Calculated properties

Calculations on ZrIn₃ intermetallic [No. 139] (+2.4% biaxial strain in the (001) plane) with PBEsol yield a density of states within about 0.2 eV of the Fermi level of 0.426 states/eV per atom, a mean Fermi velocity of 5.495 10⁵ m/s, an energy relative to the unstrained cell of 14.20 meV/atom and a mean in-plane stress, positive in tension of 4.026 GPa. Calculations on ZrIr₂Ga intermetallic [No. 139] with WC yield a density of states within about 0.2 eV of the Fermi level of 0.252 states/eV per atom and a mean Fermi velocity of 8.083 10⁵ m/s. With r2SCAN, we obtain for TaAg₂In intermetallic [No. 99] (on the lattice of ZrAg2In) a density of states within about 0.2 eV of the Fermi level of 0.468 states/eV per atom, a mean Fermi velocity of 5.484 10⁵ m/s, a Drude plasma energy (mean over directions) of 4.579 eV, a Drude plasma energy (in the basal plane) of 4.784 eV, a Drude plasma energy (along c) of 4.137 eV and a resistivity times mean free path, ρλ (mean over directions) of 13.96 10⁻¹⁶ Ω m². Calculations on Au₃Rh intermetallic [No. 221] with r2SCAN (remark: doubtful) yield a density of states within about 0.2 eV of the Fermi level of 0.856 states/eV per atom.